Computed values

Task: estimate the DFT (r2SCAN) result for an In atom (neighbours O at 2.08, 2.11, 2.27 and 2.39 Å; nearest metal Ga at 3.07 Å; 2.01 Å from the defect) with the most spin in its sphere at an O vacancy (charge +1; the missing O was bonded to 3 In and 1 Ga; nearest metals In at 2.0 Å, In at 2.3 Å, In at 2.5 Å, Ga at 2.7 Å and Zn at 3.5 Å) in low-density a-InGaZnO4 (ρ = 4.75 g/cm³) (remark: a learned potential made the glass; this form is never the stable one in HSE06).
Answer: net s spin on the atom (in its PAW sphere) 0.120 electrons, net p spin on the atom (in its PAW sphere) 0.071 electrons and net d spin on the atom (in its PAW sphere) 0.004 electrons